First-principles data

Task: estimate the DFT-PBEsol result for Al5Ga2As7 (C2) (+3% biaxial strain parallel to (100), zero out-of-plane strain).
Answer: mean nearest-neighbour (NN) spacing 2.503 Å, minimum distance from Ga to its nearest neighbors 2.509 Å and d_max from Ga to its first coordination shell 2.527 Å

Task: estimate the DFT-PBEsol result for wurtzite GaSb.
Answer: mean nearest-neighbour (NN) spacing 2.643 Å, lattice constant a 4.308 Å, unit-cell edge length c 7.098 Å and average distance from the Ga site to its 4 nearest neighbors 2.646 Å

Task: estimate the DFT-PBE result for SnHf2Ba3O9 (Pmmm) (fixed Ba3Ti2SnO9 cell).
Answer: mean nearest-neighbour (NN) spacing 2.210 Å and average distance from the Hf site to its 5 nearest neighbors 2.048 Å

Q: What does DFT-PBEsol give for Sn2NiCu5 (Pm) ([001] axis strained by +1.6%, remaining dimensions unchanged)?
A: The mean nearest-neighbour (NN) spacing is 2.587 Å, the minimum distance from Cu to its nearest neighbors is 2.555 Å and the d_max from Cu to its first coordination shell is 2.899 Å.

Task: estimate the DFT-PBE result for ordered Cd0.5Hg0.5S0.5Se0.5 (P3m1) ([11-20] axis strained by +1.5%, remaining dimensions unchanged).
Answer: mean nearest-neighbour (NN) spacing 2.633 Å, minimum distance from Se to its nearest neighbors 2.693 Å and d_max from Se to its first coordination shell 2.714 Å

Task: estimate the DFT-PBE result for A15 V3Ge (fixed V3Si cell).
Answer: mean nearest-neighbour (NN) spacing 2.421 Å and average distance from the Ge site to its 12 nearest neighbors 2.629 Å

Q: What does DFT-r2SCAN give for MgCu (Pm-3m) (+0.75% shear, axes [001] and [110])?
A: The mean nearest-neighbour (NN) spacing is 2.688 Å, the minimum distance from Mg to its nearest neighbors is 2.688 Å and the d_max from Mg to its first coordination shell is 2.707 Å.

Task: estimate the DFT-PBEsol result for a sheet of In2PCl2I.
Answer: mean nearest-neighbour (NN) spacing 2.643 Å, z_max − z_min of the atomic positions 9.024 Å, lattice constant a 3.808 Å, unit-cell parameter b 7.357 Å and average distance from the In site to the atoms in its nearest-neighbour shell 2.824 Å

Task: estimate the DFT-PBEsol result for Hf2Zr2TiN5 (R-3m) (+1% biaxial strain in the (0001) plane, other dimensions held).
Answer: mean nearest-neighbour (NN) spacing 2.234 Å, minimum distance from N to its nearest neighbors 2.199 Å and d_max from N to its first coordination shell 2.309 Å

Task: estimate the DFT-PBEsol result for Sr4GeBr4 (P-43m) (on the lattice of Ca4GeBr4).
Answer: mean nearest-neighbour (NN) spacing 2.911 Å and average distance from the Sr site to its 5 nearest neighbors 2.946 Å

Q: What does DFT-PBEsol give for Fe2CaAs2 (I4/mmm) (fixed CaPd2As2 cell)?
A: The mean nearest-neighbour (NN) spacing is 2.566 Å and the average distance from the Fe site to its 4 nearest neighbors is 2.378 Å.

Q: What does DFT-PBE give for Pb3Ge13 (P3m1) (+0.75% shear strain between [1-100] and [0001])?
A: The mean nearest-neighbour (NN) spacing is 2.551 Å, the minimum distance from Ge to its nearest neighbors is 2.475 Å and the d_max from Ge to its first coordination shell is 2.807 Å.

Q: What does DFT-r2SCAN give for PtSn2ZrSe8 (C2/m) (+4.5% shear, axes [001] and [010])?
A: The mean nearest-neighbour (NN) spacing is 2.601 Å, the minimum distance from Pt to its nearest neighbors is 2.519 Å and the d_max from Pt to its first coordination shell is 2.561 Å.

Task: estimate the DFT-r2SCAN result for ordered Ta0.4Nb0.6C (R-3m) (fixed Ta2Nb3N5 cell).
Answer: mean nearest-neighbour (NN) spacing 2.200 Å and average distance from the C site to its 6 nearest neighbors 2.206 Å

Task: estimate the DFT-r2SCAN result for Ti2Hf2CN3 (Cm) (+1.6% biaxial strain parallel to (001), zero out-of-plane strain).
Answer: mean nearest-neighbour (NN) spacing 2.198 Å, minimum distance from N to its nearest neighbors 2.197 Å and d_max from N to its first coordination shell 2.275 Å

Q: What does DFT-PBEsol give for a sheet of TaWS4 (on the lattice of TaWSe4)?
A: The mean nearest-neighbour (NN) spacing is 2.440 Å, the z_max − z_min of the atomic positions is 3.046 Å and the average distance from the S site to its 3 nearest neighbors is 2.456 Å.